Computed values

## amorphous InGaZnO4 of low density (4.75 g/cm³), Zn atom (bonded to 4 O; 3.11 Å from the defect) at an O vacancy holding one H (charge -1; as H on metal; the missing O was bonded to 2 In and 1 Ga; nearest metals Ga at 1.9 Å, In at 2.0 Å, In at 3.1 Å, Zn at 3.1 Å and In at 3.8 Å)
HSE06 on r2SCAN geometries results
remark: such values missed their lab check; a learned potential made the glass; it may ionize in a larger cell; metals trap two of the electrons, and in HSE06 such forms are almost never as stable as charge +1; the sign means little, as η is near 1
C_Q(⁶⁷Zn): 22.7 MHz

## amorphous In-Zn-O with In:Zn = 1:3, Zn atom (bonded to 4 O; 2.49 Å from the defect) at an O vacancy (charge +2; the missing O was bonded to 4 Zn; nearest metals Zn at 2.4 Å, Zn at 2.5 Å, Zn at 2.5 Å, Zn at 2.6 Å and Zn at 2.8 Å)
HSE06 on r2SCAN geometries results
remark: such values missed their lab check; a learned potential made the glass
C_Q(⁶⁷Zn): 43.6 MHz